DFT results

[HSE06] Au₂AgZn (P4/mmm, tetragonal), pressure: 4 GPa: computed band gap = 0.00 eV
[PBEsol] CaZrGe2O7 (C2): average high-frequency dielectric constant = 3.708, zero-frequency electronic refractive index (directional average) = 1.926